DFT results

Formula  Symmetry  Case  Functional  Remark  Result  expt.
trigonal Fe2PdSn  P3m1, trigonal  -  r²SCAN  -  formation enthalpy -0.16 eV per atom  -
rhombohedral Ti3Mn2C  R32, rhombohedral  -  r²SCAN  -  formation enthalpy -0.29 eV per atom  -
trigonal BaGe2O4  P3, trigonal  -  r²SCAN  -  net magnetic moment μ 0.00 μB per atom  -
MnAs  R-3m  -  r²SCAN  -  net magnetic moment μ 1.93 μB per atom  MnAs (phase not stated): saturation moment per atom 1.7 μB (low-temperature saturation value)
tetragonal Cu4WSe5  P-421m, tetragonal  -  r²SCAN+rVV10  -  formation enthalpy -0.26 eV per atom  -
monoclinic KFeO2  Cc, monoclinic  -  r²SCAN  -  theoretical band gap 2.32 eV  -
orthorhombic Th2BeSi  Pmmm, orthorhombic  -  r²SCAN  -  formation enthalpy -0.45 eV per atom  -
cubic Cr3Al2C  P4132, cubic  double counting: fixed, bands: r2scan, kelvin: 600  r²SCAN+DMFT at 600 K with a fixed double counting  -  proportion of states on the magnetic ions at the poorer edge of the DMFT band gap, defined as 0 if the gap is absent or set by a broad band 0.00 %  -
tetragonal BeMnO2  I-42d, tetragonal  -  r²SCAN+U  -  modulus of elasticity in shear 71 GPa; modulus of elasticity 187 GPa  -
orthorhombic NbCo2As3  Pmn21, orthorhombic  -  r²SCAN+rVV10  -  theoretical density 8.25 g/cc; decomposition energy ΔEd (compound minus competing phases) 20 meV per atom; E_coh 4.73 eV per atom; N(EF) 0.33 per eV per atom  -
tetragonal Ti11Co2NiC11  P4/mmm, tetragonal  -  r²SCAN  the magnetic order is undecided  net magnetic moment μ 0.17 μB per atom  -
tetragonal Ru2OsO6  P42/mnm, tetragonal  double counting: following, bands: pbesol, kelvin: 600  PBEsol+DMFT at 600 K  -  proportion of states on the magnetic ions at the poorer edge of the DMFT band gap, defined as 0 if the gap is absent or set by a broad band 0.00 %  -
SrHfPtAu2  Pmmm  -  r²SCAN  -  formation enthalpy -0.74 eV per atom  -
monoclinic BiGaO3 (111)  C2/c, monoclinic  -  r²SCAN  -  IP 5.48 eV  -
cubic Lu3Sc5Ni8  Pm-3m, cubic  -  r²SCAN  -  modulus of elasticity in shear 49 GPa; modulus of elasticity 128 GPa  -
cubic AlNbMoO7  P213, cubic  -  HSE06+D3  -  theoretical band gap 5.16 eV  -
hexagonal MgCdZnO3  P61, hexagonal  -  r²SCAN  -  formation enthalpy -1.88 eV per atom  -
orthorhombic MnFeRuO6  Pmn21, orthorhombic  -  r²SCAN+U  -  theoretical density 5.62 g/cc; decomposition energy ΔEd (compound minus competing phases) 17 meV per atom; N(EF) 0.15 per eV per atom  -
hexagonal NaSiBO4 (10-10)  P63, hexagonal  -  r²SCAN  -  γ_surf 0.99 J/m^2  -
hexagonal PaIr3B2  P6/mmm, hexagonal  -  GGA-PBEsol  -  mean atomic volume 13.3 A^3/atom  -
monoclinic MoAsO4  P21/c, monoclinic  -  r²SCAN+U  -  theoretical density 4.62 g/cc; decomposition energy ΔEd (compound minus competing phases) 46 meV per atom  -
triclinic Sr2CuNiCoFeN4  P-1, triclinic  -  r²SCAN  -  maximum on-site magnetic moment 2.01 μB; spontaneous magnetization 0.00 T; ferromagnetic stabilization energy relative to the lowest competing magnetic order -85 meV per magnetic atom  -
Zn3NiTe5  P1  -  r²SCAN+rVV10  -  mean atomic volume 26.7 A^3/atom  -
MnPdCl6  R-3  -  HSE  -  theoretical min. direct gap 1.96 eV; theoretical density 3.46 g/cc; decomposition energy ΔEd (compound minus competing phases) 114 meV per atom  -
cubic perovskite LaCoO3  -  -  r²SCAN  -  gravimetric O2 uptake in the first step 2.2 %  -
triclinic LiMn2O3  P-1, triclinic  -  r²SCAN+U  -  maximum on-site magnetic moment 4.09 μB; spontaneous magnetization 0.00 T; ferromagnetic stabilization energy relative to the lowest competing magnetic order -35.3 meV per magnetic atom  -
hexagonal Cu2Mo3TeS4  P6/mmm, hexagonal  -  r²SCAN  the magnetic order is undecided  net magnetic moment μ 0.15 μB per atom  -
CuMoO4-III (10-1)  -  -  r²SCAN  -  γ_surf 0.64 J/m^2  -
orthorhombic Ni3O4  Cmmm, orthorhombic  start: r²SCAN  G0W0@r²SCAN  -  Eg (G0W0/r2SCAN) 1.28 eV; minimum spin-conserving direct band gap (r2SCAN+G0W0) 1.28 eV; CBM spin splitting (G0W0, r²SCAN starting point) 0.00 eV; exchange splitting of the valence band maximum from G₀W₀ on top of r²SCAN 0.00 eV  -
cubic K2LiIrH6  Fm-3m, cubic  -  r²SCAN  -  theoretical density 3.93 g/cc; decomposition energy ΔEd (compound minus competing phases) 78 meV per atom; E_coh 2.89 eV per atom  -
trigonal Si2Sb2Te  P3m1, trigonal  -  r²SCAN+rVV10  -  theoretical density 5.11 g/cc; decomposition energy ΔEd (compound minus competing phases) 250 meV per atom; E_coh 3.34 eV per atom; N(EF) 0.26 per eV per atom  -
monoclinic CuTaWO7  C2/m, monoclinic  -  r²SCAN+rVV10  -  formation enthalpy -2.02 eV per atom  -